Simulation summary

* HfCl4 adsorbed on bare Al(111), coverage 0.91 per nm², intact: r²SCAN+rVV10 shortest bond from adsorbate Hf to surface Al 2.90 Å, shortest bond from adsorbate Cl to surface Al 2.36 Å, largest Δd(Hf-Cl) on adsorption 0.247 Å
* substitutional W on an Ga site near the amorphous HfO2/amorphous InGa3Zn2O8 interface, in the amorphous InGa3Zn2O8, 5.8 Å away from interface 1: HISS (remark: one site in one model; shallow levels aren't counted; includes a wider rearrangement of the stack) stable charge state q at E_F = E_V (amorphous InGa3Zn2O8) 3 e, stable charge state at the CBM of amorphous InGa3Zn2O8 2 e
* B2H6 adsorbed on Si(100)-(2×1), with one Cl on each dimer atom, coverage 0.85 per nm², intact: ωB97M-V//r²SCAN+rVV10 (remark: not checked against measurements) adsorption energy E_ads (negative = exothermic) -0.21 eV
* Ge(100) (2×1) dimer surface, one OH and one H per dimer, OH on the same-side atom of successive dimers, reaction O-H* + Hf(NEtMe)4 → O-Hf(NEtMe)3* + HNEtMe (first ligand exchange), 1.28 nm² simulation cell: HSE06-D3(BJ)//r²SCAN+rVV10 (remark: not checked against measurements; crowded by its periodic images) ΔE_ads before reaction (negative if bound) -1.44 eV
* product complex of the gas-phase protolysis Ti(N(CH3)2)4 + HCOOH → Ti(N(CH3)2)3(HCOO) + HN(CH3)2, spin-zero state: ωB97X-D3(BJ) r_H–N (bond formed during the reaction) 1.01 Å, H-N MBO (bond formed on reaction) 0.94
* a-Al2O3 functionalized with OH at 7.2 groups/nm², C atom (in C12H31N4W; bonded to 3 H and N; 0.6 Å above the adsorbate-free surface's top heavy atom; one of 3 alike) of reacted W(NtBu)2(NMe2)2 (turned into C12H31N4W (with H from the slab, on O)), coverage = 0.45/nm2: r²SCAN ΔSCF on r²SCAN+rVV10 geometries (remark: its lab check passed, but had no case like this; one small patch, and a learned potential made the glass; the surface is metastable, as it has a lower form; other products may be lower) C 1s core-electron binding energy (CEBE) from the adsorbate-free substrate's vacuum level on a scale anchored to one measured line 290.61 eV
* initially clean (100) surface of MgO after 11.4 O per nm² have each been replaced by 2 F, in-plane supercell area: 1.41 nm2: r²SCAN+rVV10 (remark: a rebuilt layer, which a real surface needn't reach; the slab may be too thin) number of cleaved back bonds in the supercell 12
* HCHO* → HCO* + H* on Mo(321): harmonic transition-state theory on rev-vdW-DF2 (remark: this method missed its lab check on barriers) log₁₀ of the forward rate constant k_f (s⁻¹) at 200 °C 9.1, log₁₀ of the forward rate constant k_f (s⁻¹) at 300 °C 9.8, log₁₀ of the forward rate constant k_f (s⁻¹) at 400 °C 10.4, log10 of the reverse reaction rate per site in s⁻¹ at unit coverages and 300 °C 5.3, log10 of the reactive sticking coefficient at 300 °C 0.0
* substitutional Ti on the S site in freestanding 2H-WS2 monolayer: DFT-HSE06 (remark: such sites, shapes and spins missed their lab check) total magnetic moment (spin only) in charge state +1 1 Bohr magnetons, nearest-neighbor distance of the Ti atom (to S) in the +1 charge state 2.54 Å, net atomic charge of Ti from Bader analysis, charge state +1 1.23 e, total magnetic moment (spin only) in charge state 0 0.0 Bohr magnetons, nearest-neighbor distance of the Ti atom (to W) in the 0 charge state 2.62 Å, net atomic charge of Ti from Bader analysis, charge state 0 1.17 e
* HfZrO4 in Pc, interstitial O, polar orthorhombic phase, Hf and Zr in alternate (001) planes, charge +1, spin 1/2, about C1 symmetry, nucleus: O with 2 Hf at 2.06 to 2.16 Å and 1 Zr at 2.14 Å, 2.54 Å from the atom with the most spin: DFT-HSE06 (remark: this charge is never the stable one) ¹⁷O A_iso -8.62 MHz, oxygen-17 anisotropic hyperfine constant b, defined by A∥ = a + 2b -5.99 MHz, quadrupolar coupling constant χ of oxygen-17 2.32 MHz, η 0.23, Voronoi spin population of the atom 0.034 electrons, s-orbital spin population in the atom's PAW sphere 0.001 electrons
* decomposition HCHO* → CH2* + O* over Ni-terminated δ-Ni2Si(100), indexed with b < a < c: r²SCAN+rVV10//rev-vdW-DF2 (remark: not checked against measurements) energy change of the surface reaction, each species adsorbed on its own -0.64 eV
* uncovered (111) face of iridium, surface Ir atom (bonded to 9 Ir, and to C of the adsorbate; 0.2 Å above the adsorbate-free surface's top heavy atom) beside intact adsorbed CO, coverage = 0.98/nm2: PBEsol ΔSCF on r²SCAN+rVV10 geometries Fermi-referenced Ir 4f7/2 XPS binding energy calibrated to a single measured peak 61.01 eV, ΔE_B(Ir 4f7/2) relative to the substrate line 0.20 eV
* amorphous In-Ga-Zn oxide (In:Ga:Zn = 3:1:1), O atom (bonded to 3 In and 1 Ga; 3.69 Å from the defect) at an O vacancy (charge +2; the missing O was bonded to 3 In; nearest metals In at 2.6 Å, In at 2.6 Å, In at 2.7 Å, In at 3.1 Å and In at 3.5 Å): HSE06 on r²SCAN geometries (remark: such values missed their lab check; a learned potential made the glass) oxygen-17 quadrupolar coupling C_Q 3.19 MHz
* CH3CO(a) → CH3C(a) + O(a) on NiSi(111)-Ni/Si: harmonic transition-state theory on RPBE//rev-vdW-DF2 log₁₀ of the forward rate constant k_f (s⁻¹) at 200 °C 5.0, log₁₀ of the forward rate constant k_f (s⁻¹) at 300 °C 6.4, log₁₀ of the forward rate constant k_f (s⁻¹) at 400 °C 7.4, log10 of the reverse reaction rate per site in s⁻¹ at unit coverages and 300 °C 0.1
* pair of identically oriented GaSe monolayers stacked as AbbA BccB, stacking written from the bottom layer up, anion sites capitalized: HSE06 on r²SCAN+rVV10 geometries (remark: not checked against measurements) valence band edge E_v relative to the upper vacuum level (at fractional position 0.14 along the line from Γ to K) -5.987 eV, wavefunction weight on layer 1 from the bottom at the valence band edge E_v 49 %, wavefunction weight on layer 2 from the bottom at the valence band edge E_v 51 %, E_CBM(Γ) − E_vac (top side) -3.523 eV, wavefunction weight on layer 1 from the bottom at the conduction band edge E_c 50 %, wavefunction weight on layer 2 from the bottom at the conduction band edge E_c 50 %
* gas-phase reaction IrCp(CO)(thf) → IrCp(thf) + CO, thf: tetrahydrofuran: r²SCAN-D4//PBE0-D3(BJ) (remark: not checked against measurements) bond dissociation enthalpy (BDE) at 298 K 300.2 kJ mol⁻¹